First-principles data

When the proton dissociation step [Rh(H2O)6]^3+ <=> [Rh(OH)(H2O)5]^2+ + H^+ in water is calculated with PBE0-D3(BJ)/SMD//B3LYP-D4 with 12 explicit outer waters (remark: the same calculation in ωB97M-V/SMD missed its lab check; the method's mean absolute error on like measurements is 2.2 log units), the pKa at 25 °C is -0.8.
When S on O's site near the interface of amorphous Al2O3 on monolayer MoS2 (1.0 Å into the amorphous Al2O3 from interface 1, at a site bonded to 3 Al) is calculated with r2SCAN+rVV10 (remark: one site in one model; includes a wider rearrangement of the stack; not converged with the cell's size; the same calculation in HSE06 missed its lab check), the transition level above valence band of monolayer MoS2 (+2/0) is 0.36 eV.
We ran r2SCAN with semicore states on an O atom (bonded to 1 Ga and 2 Zn at 1.84 to 2.00 Å) in amorphous InGaZnO4 of low density (4.75 g/cm³) (defect-free, quenched sample 1) (remark: such values missed their lab check; a learned potential made the glass) and found that its quadrupole coupling C_Q of ¹⁷O is 5.47 MHz.
When substitutional N on the O site in amorphous In-Ga-O (In:Ga = 1:5) (in place of an O atom that had two Ga neighbors at 1.82 and 1.85 Å and one In neighbor at 2.13 Å) is calculated with DFT (r2SCAN) (remark: a learned potential made the glass; not checked against measurements, and a related check on crystals missed; a single hole may be bound too weakly; one site in one model), the effective correlation energy U is 0.67 eV.
When the ligand-exchange pathway from ZrF4 + SiH2Cl2 to ZrClF3 + SiH2ClF in the gas phase is calculated with transition-state theory with Eckart tunneling on PBE0-D3(BJ)//ωB97X-D3(BJ) (remark: not checked against measurements), the log10 of the rate constant in cm³ molecule⁻¹ s⁻¹ (100 °C, high-pressure limit) is -19.3, the log10 of the rate constant in cm³ molecule⁻¹ s⁻¹ (200 °C, high-pressure limit) is -18.3, the log10 of the rate constant in cm³ molecule⁻¹ s⁻¹ (300 °C, high-pressure limit) is -17.5 and the log10 of the rate constant in cm³ molecule⁻¹ s⁻¹ (400 °C, high-pressure limit) is -17.0.
We ran r2SCAN + T-matrix and Boltzmann transport on tin-site vanadium in rutile tin(IV) oxide (charge state +1, free-carrier scattering neglected, defect concentration 1 × 10²⁰ cm⁻³, directionally averaged) (remark: this method missed its lab check on dopants that give free carriers; the change in the bonds probably reaches beyond the atoms calculated) and found that its lattice thermal conductivity at 300 K (with only the defect's mass change) is 42.2 W/(m K).
We ran optB88-vdW//rev-vdW-DF2 on cleavage of fluorine from surface-bound PF3, with PF2 and F both staying adsorbed, on NiSi2(111) terminated by silicon (remark: not checked against measurements) and found that its reaction energy (each species adsorbed separately) is -0.98 eV.
When Ti at the coincidence interface of Ru(0001) with Ti(0001) (most stable site, one solute atom per 1.01 nm², matched at 16:13 surface cells, rotated by 13.9°, Ti strained by 2.2% and 2.2%) is calculated with DFT (r2SCAN) (remark: an idealized interface, with no sites tried inside the Ti), the shortest Ti-Ru distance from the solute is 2.62 Å, the Hirshfeld magnetic moment of the Ti solute is 0.00 μB and the Voronoi volume of the Ti solute is 13.9 Å³.
We ran r2SCAN+rVV10 on the reaction O-H* + O-Zr(NMe2)3* → (O)2Zr(NMe2)2* + HNMe2 (later ligand exchange; following O-H* + Zr(NMe2)4 → O-Zr(NMe2)3* + HNMe2; the grafted Zr is bonded to one O and two OH of the surface) on hydroxyl-covered α-Al2O3(0001) surface bearing 15.3 bridging OH groups nm⁻² (1.37 nm² supercell) and found that its Bader charge of the reacting Zr atom at the transition state is 2.55 e and its Bader charge of the reacting N atom at the transition state is -1.21 e.
We ran optB88-vdW//rev-vdW-DF2 on the (100) surface plane of nickel monoaluminide (Pm-3m) (outer planes as cut: Ni/Al/Ni/Al at depths of 0.0/1.4/2.9/4.3 Å) (remark: not checked against measurements) and found that its surface energy (at mid-range chemical potentials) is 2.59 J/m2.
We ran r2SCAN-D4//ωB97X-D3(BJ) on Cl⁺ fragment ion production via e⁻ + SiCl3 → SiCl2 + Cl⁺ + 2e⁻ in the gas phase (remark: not checked against measurements) and found that its thermochemical threshold energy at 0 K is 16.17 eV.
When titanium-site copper (Cu(Ti)) in tetragonal barium metatitanate (P4mm) is calculated with DD-RSH-CAM (remark: the perfect host is probably unstable at 0 K; a charge may not be stable; a further charge may be stable; this method missed its lab check), the lowest stable charge is -3 e.
When the gas-phase reaction InF2(OH) → InF(OH) + F is calculated with PBE0-D3(BJ) (remark: not checked against measurements), the bond dissociation enthalpy at 298 K is 418.8 kJ/mol and the reaction entropy at 298 K and 1 bar is 132 J/(mol K).
When oxygen-site fluorine (F(O)) in tetragonal perovskite lead(II) titanate (site 1b, first coordination shell 1 × Ti, average site–Ti distance 1.76 Å) is calculated with r2SCAN with HSE06 band edges + a polaron self-interaction correction (remark: this method missed its lab check on levels), the zero phonon line (hole capture at charge 0) is 2.52 eV, the relaxation energy (hole capture at charge 0) is 0.77 eV, the mean phonon energy (hole capture at charge 0) is 82 meV, the lower bound on the Huang Rhys factor (hole capture at charge 0) is 9.5, the classical barrier to nonradiative capture (hole capture at charge 0) is 0.99 eV and the emission width at 300 K (hole capture at charge 0) is 0.62 eV.
We ran r2SCAN-D4//ωB97X-D3(BJ) on the gas-phase ion-pair formation e⁻ + Si(NMe2)3(OiPr) → Si(NMe2)3⁺ + OiPr⁻ + e⁻ (remark: not checked against measurements) and found that its thermochemical threshold energy at 0 K is 8.24 eV.
We ran transition-state theory on r2SCAN+rVV10 on MoCl5 adsorbed on a full inhibitor layer of tris(dimethylamino)(methyl)silane (bound by SiMe(NMe2)3 → SiC5H15N2* + C2H6N*; 1.3 per nm²) on bare Mo(110) surface (in-plane cell area 1.54 nm², pressure of the gas 10 Pa) (remark: not checked against measurements; the adsorbed precursor is ionized, so this holds only at about one per cell; with estimated vibrations) and found that its log10 of the equilibrium fractional coverage by the intact molecule, ignoring reactions (400 °C) is 0.0.
We ran rev-vdW-DF2 on 4-layer MoSe2 with AbA BcB CaC BcB stacking (stacking written from the bottom layer up, anion sites capitalized) (remark: not checked against measurements) and found that its lattice constant (fixed at the lone layer's) is 3.294 Å, its interlayer binding energy (per interface) is 22.61 meV/Å², its electrostatic potential step (vacuum above minus below) is -55.1 mV and its out-of-plane 2D polarization (positive upward) is -0.488 pC/m.
We ran RPBE//rev-vdW-DF2 on cleavage of CCCCC* into CCC* and C2* on γ-TiAl(110) terminated by Al (remark: the saddle has no imaginary mode on a rigid slab; the barrier may be too low, as DFT didn't follow the whole path) and found that its activation barrier from the adsorbed reactant is 1.31 eV.
When the aqueous cleavage of the Si-P bond of SiH2(OH)-PH2 (a cluster model of phosphorus-doped silicon) by OH⁻ (microsolvated by 3 extra waters, 1 mol/L etchant, associative route) is calculated with ωB97M-V/SMD//B3LYP-D4 (remark: this method missed its lab check), the electronic energy of the reactant complex relative to the separated reactants is -76.7 kJ/mol, the electronic energy of the first transition state relative to the separated reactants (Si-O forms) is -22.4 kJ/mol, the electronic energy of the first intermediate relative to the separated reactants (adduct) is -69.3 kJ/mol, the electronic energy of the second transition state relative to the separated reactants (Si-P breaks) is -64.5 kJ/mol, the electronic energy of the second intermediate relative to the separated reactants (with the bond broken and a new group on the center) is -88.8 kJ/mol and the electronic energy of the third transition state relative to the separated reactants (H transfer) is -71.5 kJ/mol.
We ran DFT (r2SCAN) on an extra Mo atom in amorphous Nb2O5 (charge +6, mean over cells' lowest sites) (remark: a learned potential made the glass) and found that its Bader charge of Mo is 2.81 e and its net spin moment is 0 μB.
We ran transition-state theory on rev-vdW-DF2//r2SCAN+rVV10 on the reaction AlMe2(OiPr) → AlMe(OiPr)* + Me* (AlMe2(OiPr) = isopropoxodimethylaluminium) on bare Co(0001) surface (in-plane cell area 0.84 nm², pressure of the gas 10 Pa) (remark: this method missed its lab check on sticking probabilities; no saddle was found; the product can fall back, so it assumes a further step that takes 1 s) and found that its log10 of the net rate per site in s⁻¹, ignoring competing reactions (150 °C) is 4.4, its log10 of the net rate per site in s⁻¹, ignoring competing reactions (250 °C) is 3.2, its log10 of the net rate per site in s⁻¹, ignoring competing reactions (350 °C) is 0.3 and its log10 of the net rate per site in s⁻¹, ignoring competing reactions (450 °C) is -1.8.
We ran hybrid DFT (HSE06) on monoclinic (P21/c) ZrO2 with La on 12.5% of the cation sites and Ta on 12.5% of the cation sites (stress-free, one quasi-random Zr24La4Ta4O64 cell) and found that its mean static permittivity (at fixed strain) is 23.8, its lowest principal static permittivity (at fixed strain) is 18.2, its middle principal static permittivity (at fixed strain) is 23.3 and its highest principal static permittivity (at fixed strain) is 30.0.
When the gas-phase dissociation SnF2(NH2) → SnF(NH2) + F is calculated with PBE0-D3(BJ)//ωB97X-D3(BJ) (remark: not checked against measurements), the bond dissociation energy at 0 K is 2.93 eV.
We ran transition-state theory on r2SCAN+rVV10 on the etch step (*NH)SiF3 + HF(g) + H2O(g) → *NH2 + H2O(g) + SiF4(g) (HF breaking the last Si-N back bond, with H2O as the proton's relay) on α-cristobalite SiO2(101) with 4.9 single silanols per nm² (1.63 nm² cell) (remark: this method missed its lab check on barriers; a lower path may exist) and found that its log10 of the rate constant of crossing the barrier in s⁻¹ (from the adsorbed state, 25 °C) is -0.7, its log10 of the rate constant of crossing the barrier in s⁻¹ (from the adsorbed state, 250 °C) is 4.2 and its log10 of the rate constant of crossing the barrier in s⁻¹ (from the adsorbed state, 600 °C) is 6.8.
We ran PBE0-D3(BJ) on gaseous SiH2(NH2Me) and found that its Si-H distance (centre to ligand) is 1.530 Å, its Si-N distance (centre to ligand) is 2.013 Å, its intrinsic atomic orbital charge on the central Si is -0.02 e and its Bader charge on the central Si is 1.36 e.
When the gas-phase dissociative electron attachment e⁻ + SiH3(NEt2) → SiH2(NEt2)⁻ + H is calculated with B2GP-PLYP-D3(BJ)//ωB97X-D3(BJ) (remark: not checked against measurements), the thermochemical threshold energy at 0 K is 2.70 eV.
When SiCl3I adsorbed on Si-terminated HfSi(210) (axes b < c < a) is calculated with rev-vdW-DF2 (remark: this method missed its lab check; an adsorbate has partly split), the adsorption energy (negative if bound) is -2.16 eV and the formation energy (against HCl(g), SiH4(g), HI(g) and H2(g)) is -5.16 eV.
We ran DFT (r2SCAN) on the zirconium–oxygen complex (Zr(Hf)–O(i)) in monoclinic hafnium(IV) oxide (P21/c) (charge state -2) (remark: such values missed their lab check) and found that its initial-state O 1s binding-energy shift from the perfect crystal (one atom 3.0 Å from the defect's centre, the 2nd highest in value of 3 sorts there) is -0.51 eV, its initial-state O 1s binding-energy shift from the perfect crystal (one atom 3.0 Å from the defect's centre, the highest in value of 3 sorts there) is -0.31 eV, its initial-state O 1s binding-energy shift from the perfect crystal (one atom 3.1 Å from the defect's centre) is -0.42 eV, its initial-state O 1s binding-energy shift from the perfect crystal (one atom 3.2 Å from the defect's centre) is -0.55 eV, its initial-state O 1s binding-energy shift from the perfect crystal (one atom 3.3 Å from the defect's centre) is -0.46 eV and its initial-state O 1s binding-energy shift from the perfect crystal (one atom 3.5 Å from the defect's centre) is -0.68 eV.
We ran HSE06 on r2SCAN+rVV10 geometries on layered hexagonal (held flat) Zn0.67Mg0.33O with Na on 4.17% of the cation sites and compensating vacancies on 2.08% of the O sites (stress-free, one quasi-random Zn30Mg16Na2O47 cell) (remark: not checked against measurements) and found that its highest filled level relative to the wurtzite phase's (aligned at the anions) is 0.35 eV and its lowest empty level relative to the wurtzite phase's (aligned at the anions) is 0.03 eV.
We ran harmonic transition-state theory on RPBE//rev-vdW-DF2 on C6* (chain) → CCCC* + C2* on Rh(211) (chain-C6: a chain of bare carbon atoms) and found that its log10 of the forward rate constant in s⁻¹ (200 °C) is 3.3, its log10 of the forward rate constant in s⁻¹ (300 °C) is 5.1, its log10 of the forward rate constant in s⁻¹ (400 °C) is 6.4 and its log10 of the backward rate constant in s⁻¹ (300 °C, per site at unit coverages) is -1.8.
When gaseous Si(vinyl)Cl (name: chloro(vinyl)silicon) is calculated with ωB97M-V//ωB97X-D3(BJ), the Si 3p share of the extra electron's orbital in the relaxed anion is 67 %, the C 2p share of the extra electron's orbital in the relaxed anion is 26 %, the Cl 3p share of the extra electron's orbital in the relaxed anion is 5 % and the root-mean-square radius of the extra electron's orbital in the relaxed anion is 2.2 Å.
When Al on Si's site next to interstitial Cr in diamond cubic Si (Fd-3m) (charge +1, spin 2, about Cs symmetry, nucleus: Al with 4 Si at 2.36 to 2.55 Å and 1 Cr at 2.48 Å, part of the defect, 2.48 Å from the atom with the most spin) is calculated with hybrid DFT (HSE06) (remark: the isotropic part lacks core polarization), the principal ²⁷Al hyperfine value (smallest in size) is -7.83 MHz, the principal ²⁷Al hyperfine value (middle in size) is -8.66 MHz and the principal ²⁷Al hyperfine value (largest in size) is -16.9 MHz.